Simulation summary

interstitial O at the coincidence interface of tetragonal MoSi2(110) with O-terminated α-quartz SiO2(0001), 1.59 nm² of interface per solute atom, surface cell ratio 9:7, relative rotation 19°, residual SiO₂ strain 4.4% / 4% by r2SCAN meta-GGA (remark: not checked against measurements; an idealized interface, with no sites tried inside the SiO2; the partner has distorted) → segregation energy of the most favorable segregation site, with respect to an interstitial site in bulk MoSi₂ (negative for binding) -4.90 eV